First-principles data

crystal & system & theory & remark & result \\
\hline
substrate-free ZrO$_2$ film with a thickness of 6 cation layers, cut parallel to the (111) plane of the polar Pca21 crystal & polar axis c, with 1 × (OH⁻ added on the positive face and H⁺ added on the negative face), doped with 1 Si for Zr per 46 Å² cell, dopants in the middle layers & r²SCAN on r²SCAN+rVV10 geometries & not checked against measurements & Si solution energy E$_{sol}$ (α-cristobalite as source, monoclinic ZrO$_2$ as by-product) 2.139 eV per Si \\
interstitial C near the interface of SiO2 on 4H-SiC(1-100) & 1.2 Å into the amorphous SiO2 from interface 2, bonded to 1 C + 3 Si at charge +2, bonded to 4 Si at charge -2 & HSE06 & one site in one model; includes a wider rearrangement of the stack; the defect moves or rebonds away from this site; not converged with the cell's size; this method missed its lab check & E$_t$ − E$_v$ (+1/0), 4H-SiC 1.26 eV; +1/0 ionization level below the CBM of 4H-SiC 1.88 eV; (+1/0) charge transition level above the a-SiO$_2$ VBM 3.76 eV; separation between the amorphous SiO$_2$ conduction-band edge and the +1/0 trap level, E$_C$ − E$_t$ 3.72 eV; E$_t$ − E$_v$ (0/-1), 4H-SiC 1.76 eV; 0/-1 ionization level below the CBM of 4H-SiC 1.37 eV \\
amorphous Ga-Zn oxide (Ga:Zn = 1:1) & Ga atom (bonded to 4 O; 2.53 Å from the defect) at interstitial H (charge +1; as a hydroxyl; nearest metals Ga at 2.4 Å, Ga at 2.5 Å, Ga at 2.6 Å, Zn at 2.9 Å and Zn at 3.1 Å) & r2SCAN & such values missed their lab check; a learned potential made the glass; includes a lasting rearrangement of the glass & C_Q(⁷¹Ga) -20.9 MHz; electric-field-gradient (EFG) asymmetry η 0.84 \\
GaAs & C-vacancy pair ($\mathrm{C_{As}}$–$\mathrm{v_{As}}$), charge 0, C1 symmetry, atom: the defect's C, with 4 Ga as neighbours & r2SCAN & - & on-site force constant along the stiffest axis (all other atoms fixed) 15.6 eV/Å²; middle eigenvalue of the on-site force-constant matrix with all other atoms held fixed 13.2 eV/Å²; smallest eigenvalue of the on-site force-constant matrix with all other atoms held fixed 11.0 eV/Å² \\
tetragonal perovskite PbTiO$_3$ & interstitial Co & r2SCAN & a lower state may be missing & Co site-projected magnetic moment inside the PAW augmentation sphere, defect charge 0 1.34 μ_B \\
one fluorine atom on free-standing monolayer hexagonal BN with a B monovacancy whose 3 surrounding atoms are replaced by O & at the point of landing & r²SCAN+rVV10 & - & highest harmonic wavenumber of the guest with the sheet frozen 622 cm⁻¹; harmonic vib. freq. of the guest (2nd highest, frozen host) 250 cm⁻¹; guest harmonic frequency ω (mode 3 in descending order, sheet held stationary) 215 cm⁻¹ \\
amorphous Ga2O3 & O atom (neighbours Ga at 1.82 Å (which has 4 O), Ga at 1.88 Å (5 O), Ga at 1.93 Å (4 O); 2.4 Å from the defect) at an O vacancy holding one H (charge -1; as H on metal; the missing O was bonded to 3 Ga; nearest metals Ga at 1.4 Å, Ga at 1.5 Å, Ga at 2.6 Å, Ga at 2.8 Å and Ga at 3.4 Å) & HSE06 ΔSCF on r²SCAN geometries & not checked against measurements; a learned potential made the glass; the structure isn't a minimum in HSE06; metals trap two of the electrons; without the cell's charged background, about 0.2 eV higher per unit of positive charge & ΔBE(O 1s) relative to the O mean in the defect-free film -0.09 eV \\
gaseous BMe2(iPr) & name: isopropyldimethylborane & binary-encounter-Bethe (BEB) theory on Hartree-Fock orbitals with an ωB97M-V threshold & this method missed its lab check & maximum total electron-impact ionization cross section 16.0 Å² \\